We ran r2SCAN-D4//ωB97X-D3(BJ) on the product complex of the gas-phase ligand exchange Ga(CH3)3 + Al(N(CH3)2)3 → Ga(N(CH3)2)(CH3)2 + Al(N(CH3)2)2(CH3) (singlet) (remark: not checked against measurements) and found that its enthalpy at 298 K relative to the separated reactants is -195.4 kJ/mol.

We ran HSE06 on a N vacancy paired with Ca on the Al site in 2H-AlN (charge +1, spin 1/2, about Cs symmetry, nucleus: Al with 4 N at 1.85 to 1.91 Å, 2.94 Å from the atom with the most spin, mean of 2 alike) and found that its quadrupole coupling eQVzz/h of ²⁷Al is -3.94 MHz, its field-gradient asymmetry η is 0.63, its net spin on the atom (in its Voronoi cell) is 0.004 electrons, its net s spin on the atom (in its PAW sphere) is 0.001 electrons, its net p spin on the atom (in its PAW sphere) is 0.001 electrons and its net d spin on the atom (in its PAW sphere) is 0.001 electrons.

When a Ga atom (bonded to 4 O; to 5 O without the defect; 2.86 Å from the defect) at interstitial H (charge -1; as H on metal; nearest metals Ga at 1.5 Å, Ga at 2.6 Å, Ga at 2.9 Å, In at 2.9 Å and Ga at 3.0 Å) in In-Ga-O in the amorphous phase (In:Ga at. ratio 1:1) is calculated with r²SCAN (remark: not checked against measurements; a learned potential made the glass; usually not the lowest form at this charge; includes a lasting rearrangement of the glass; without the cell's charged background, about 0.2 eV higher per unit of positive charge; with the core hole its sign may differ), the initial-state Ga 1s binding-energy shift (relative to its element's mean in the defect-free film) is -0.32 eV and the initial-state Ga 1s binding-energy shift (relative to the same atom without the defect) is -0.30 eV.

When gaseous Nb(NMe2)5 (name: pentakis(dimethylamido)niobium) is calculated with G0W0@ωB97X-D3(BJ)//ωB97X-D3(BJ) (remark: not checked against measurements), the binding energy of occupied level 1 (counted from the highest, with levels of like energy grouped) is 7.2 eV, the binding energy of occupied level 2 (counted from the highest, with levels of like energy grouped) is 8.1 eV, the binding energy of occupied level 3 (counted from the highest, with levels of like energy grouped) is 8.5 eV, the binding energy of occupied level 4 (counted from the highest, with levels of like energy grouped) is 10.1 eV, the binding energy of occupied level 5 (counted from the highest, with levels of like energy grouped) is 10.5 eV and the binding energy of occupied level 6 (counted from the highest, with levels of like energy grouped) is 11.1 eV.